Calculated properties

At the r2SCAN molecular dynamics level, the recoil ejection of Mo from the surface of initially bare Mo(110), then modified (added F: 1.2 per nm²) (kick along the outward normal to the Mo atom, which has 10 Mo-Mo and 1 Mo-F bonds to the surface and lies 1.48 Å below the highest atom, 0.84 nm² cell at 0 K) (remark: not checked against measurements) shows a residual outward Ek of escaped Mo (est., E_recoil = 8.21 eV) of 0.21 eV, a residual outward Ek of escaped Mo (est., E_recoil = 8.669 eV) of 0.64 eV and a residual outward Ek of escaped Mo (est., E_recoil = 10.1 eV) of 2.03 eV.